First-principles data

r2SCAN meta-GGA run on MgZrIn in No. 38 finished: bulk modulus B_0 = 78 GPa